DFT results

When an adlayer of atomic Pt on Pt(111) (1.29 nm² surface supercell) is calculated with optB88-vdW//rev-vdW-DF2 (remark: not checked against measurements; lies above a mixture of thinner and denser layers in rev-vdW-DF2), the mean formation energy per adsorbate at 2.3 per nm², against Pt(s) is 0.78 eV, the mean formation energy per adsorbate at 4.7 per nm², against Pt(s) is 0.60 eV, the mean formation energy per adsorbate at 7.0 per nm², against Pt(s) is 0.44 eV, the mean formation energy per adsorbate at 9.3 per nm², against Pt(s) is 0.30 eV and the mean formation energy per adsorbate at 11.7 per nm², against Pt(s) is 0.19 eV. We ran r²SCAN+rVV10//rev-vdW-DF2 on a NH adsorbate layer on Si-terminated PtSi(011), indexed with b < a < c (1.58 nm² surface supercell) (remark: not checked against measurements; the surface itself rearranges; may be far too high, as forms that rebuild the surface were set aside) and found that its integral formation energy per adsorbate at 10.1 nm⁻², NH₃(g)/H₂(g) references is 0.21 eV and its integral formation energy per adsorbate at 13.3 nm⁻², NH₃(g)/H₂(g) references is 0.46 eV. We ran RPBE//rev-vdW-DF2 on NH-covered Si-terminated NiSi₂(111) (1.15 nm² surface supercell) (remark: not checked against measurements; the surface itself rearranges; at best metastable in rev-vdW-DF2) and found that its integral formation energy per adsorbate at 9.5 nm⁻², NH₃(g)/H₂(g) references is 0.47 eV and its integral formation energy per adsorbate at 13.0 nm⁻², NH₃(g)/H₂(g) references is 0.70 eV. When the rhodium (111) surface with adsorbed SiF (1.01 nm² surface supercell) is calculated with r²SCAN+rVV10//rev-vdW-DF2 (remark: the slab's lower magnetic state isn't used), the adlayer energy of formation normalized per adsorbate, 1.0 adsorbates per nm², reference gases HF, SiH₄ and H₂ is -3.36 eV, the adlayer energy of formation normalized per adsorbate, 4.0 adsorbates per nm², reference gases HF, SiH₄ and H₂ is -3.39 eV, the adlayer energy of formation normalized per adsorbate, 6.0 adsorbates per nm², reference gases HF, SiH₄ and H₂ is -3.38 eV, the adlayer energy of formation normalized per adsorbate, 7.9 adsorbates per nm², reference gases HF, SiH₄ and H₂ is -3.36 eV, the adlayer energy of formation normalized per adsorbate, 9.9 adsorbates per nm², reference gases HF, SiH₄ and H₂ is -3.18 eV and the adlayer energy of formation normalized per adsorbate, 12.9 adsorbates per nm², reference gases HF, SiH₄ and H₂ is -2.72 eV. We ran rev-vdW-DF2 on an adsorbed acac layer on Al/Co-terminated CoAl(110) (1.6 nm² cell, acac: acetylacetonate) (remark: not checked against measurements; at best metastable in rev-vdW-DF2) and found that its adlayer energy of formation normalized per adsorbate, 2.5 adsorbates per nm², reference gases CH₄, H₂O and H₂ is 3.67 eV. We ran RPBE//rev-vdW-DF2 on the O* adlayer on a tetragonal MoSi₂(110) slab (Mo/Si termination) (1.25 nm² surface supercell) (remark: not checked against measurements) and found that its average formation energy per adsorbed species at 0.8 per square nanometre, relative to O₂ in the gas phase is -2.96 eV, its average formation energy per adsorbed species at 2.4 per square nanometre, relative to O₂ in the gas phase is -2.87 eV, its average formation energy per adsorbed species at 5.6 per square nanometre, relative to O₂ in the gas phase is -2.79 eV, its average formation energy per adsorbed species at 11.2 per square nanometre, relative to O₂ in the gas phase is -2.65 eV, its average formation energy per adsorbed species at 13.6 per square nanometre, relative to O₂ in the gas phase is -2.61 eV and its average formation energy per adsorbed species at 16.8 per square nanometre, relative to O₂ in the gas phase is -2.54 eV. When the CH adlayer on the N-terminated ε-TaN(10-11) surface (1.12 nm² surface supercell) is calculated with RPBE//rev-vdW-DF2 (remark: not checked against measurements), the integral formation energy per adsorbate at 10.7 nm⁻², CH₄(g)/H₂(g) references is 2.20 eV. We ran optB88-vdW//rev-vdW-DF2 on layer of H adatoms on the (100) surface of TiN with mixed N-Ti termination (1.07 nm² surface supercell) (remark: not checked against measurements) and found that its average formation energy per adsorbed species at 0.9 per square nanometre, relative to H₂ in the gas phase is 0.19 eV, its average formation energy per adsorbed species at 3.7 per square nanometre, relative to H₂ in the gas phase is 0.32 eV, its average formation energy per adsorbed species at 5.6 per square nanometre, relative to H₂ in the gas phase is 0.34 eV, its average formation energy per adsorbed species at 9.3 per square nanometre, relative to H₂ in the gas phase is 0.36 eV and its average formation energy per adsorbed species at 11.2 per square nanometre, relative to H₂ in the gas phase is 0.40 eV. We ran rev-vdW-DF2 on Si-terminated TaSi₂(10-12) with an adlayer of H atoms (1.53 nm² surface supercell) (remark: not checked against measurements; the surface itself rearranges; at best metastable in rev-vdW-DF2) and found that its average formation energy per adsorbed species at 23.6 per square nanometre, relative to H₂ in the gas phase is -0.05 eV. When atomic oxygen adsorbed as a layer on Ru(10-11) (0.93 nm² surface supercell) is calculated with r²SCAN+rVV10//rev-vdW-DF2, the average formation energy per adsorbed species at 1.1 per square nanometre, relative to O₂ in the gas phase is -3.24 eV, the average formation energy per adsorbed species at 4.3 per square nanometre, relative to O₂ in the gas phase is -3.15 eV, the average formation energy per adsorbed species at 7.6 per square nanometre, relative to O₂ in the gas phase is -2.99 eV, the average formation energy per adsorbed species at 9.7 per square nanometre, relative to O₂ in the gas phase is -2.78 eV, the average formation energy per adsorbed species at 11.9 per square nanometre, relative to O₂ in the gas phase is -2.56 eV and the average formation energy per adsorbed species at 15.1 per square nanometre, relative to O₂ in the gas phase is -2.26 eV. When CN-covered Si-terminated NbSi₂(10-12) (1.53 nm² surface supercell) is calculated with r²SCAN+rVV10//rev-vdW-DF2 (remark: not checked against measurements; the surface itself rearranges; lies above a mixture of thinner and denser layers in rev-vdW-DF2), the adlayer energy of formation normalized per adsorbate, 11.1 adsorbates per nm², reference gases CH₄, NH₃ and H₂ is 2.78 eV. When layer of H adatoms on the (110) surface of NiAl with mixed Al-Ni termination (0.94 nm² surface supercell) is calculated with RPBE//rev-vdW-DF2 (remark: not checked against measurements), the average formation energy per adsorbed species at 1.1 per square nanometre, relative to H₂ in the gas phase is -0.18 eV, the average formation energy per adsorbed species at 4.3 per square nanometre, relative to H₂ in the gas phase is -0.18 eV, the average formation energy per adsorbed species at 6.4 per square nanometre, relative to H₂ in the gas phase is -0.14 eV, the average formation energy per adsorbed species at 8.5 per square nanometre, relative to H₂ in the gas phase is -0.12 eV, the average formation energy per adsorbed species at 10.7 per square nanometre, relative to H₂ in the gas phase is -0.08 eV and the average formation energy per adsorbed species at 12.8 per square nanometre, relative to H₂ in the gas phase is -0.05 eV. When hydrogen adatom layer on the silicon-terminated (112) surface of the tetragonal polymorph of WSi₂ (1.24 nm² surface supercell) is calculated with rev-vdW-DF2 (remark: not checked against measurements; the surface itself rearranges), the average formation energy per adsorbed species at 19.3 per square nanometre, relative to H₂ in the gas phase is -0.11 eV. We ran RPBE//rev-vdW-DF2 on CH/HfN(100), Hf/N-terminated surface (1.03 nm² surface supercell) (remark: not checked against measurements; the program warned about an electronic state) and found that its integral formation energy per adsorbate at 1.0 nm⁻², CH₄(g)/H₂(g) references is 2.53 eV, its integral formation energy per adsorbate at 5.8 nm⁻², CH₄(g)/H₂(g) references is 2.41 eV, its integral formation energy per adsorbate at 7.8 nm⁻², CH₄(g)/H₂(g) references is 2.39 eV, its integral formation energy per adsorbate at 8.8 nm⁻², CH₄(g)/H₂(g) references is 2.47 eV and its integral formation energy per adsorbate at 9.7 nm⁻², CH₄(g)/H₂(g) references is 2.60 eV. We ran optB88-vdW//rev-vdW-DF2 on an adlayer of RuCp on Ru/Si-terminated CsCl-type RuSi(110) (1.7 nm² surface supercell) (remark: not checked against measurements) and found that its mean formation energy per adsorbate at 0.6 per nm², against Ru(s), CH₄(g) and H₂(g) is 5.28 eV, its mean formation energy per adsorbate at 1.2 per nm², against Ru(s), CH₄(g) and H₂(g) is 5.30 eV, its mean formation energy per adsorbate at 1.8 per nm², against Ru(s), CH₄(g) and H₂(g) is 5.30 eV, its mean formation energy per adsorbate at 2.4 per nm², against Ru(s), CH₄(g) and H₂(g) is 5.37 eV, its mean formation energy per adsorbate at 2.9 per nm², against Ru(s), CH₄(g) and H₂(g) is 5.44 eV and its mean formation energy per adsorbate at 3.5 per nm², against Ru(s), CH₄(g) and H₂(g) is 5.55 eV. When a layer of NH adsorbates on the mixed Sc–Si termination of ScSi(010) (axis convention c < a < b) (1.16 nm² surface supercell) is calculated with r²SCAN+rVV10//rev-vdW-DF2 (remark: not checked against measurements), the integral formation energy per adsorbate at 0.9 nm⁻², NH₃(g)/H₂(g) references is -0.40 eV, the integral formation energy per adsorbate at 3.4 nm⁻², NH₃(g)/H₂(g) references is -0.64 eV and the integral formation energy per adsorbate at 11.2 nm⁻², NH₃(g)/H₂(g) references is -0.63 eV.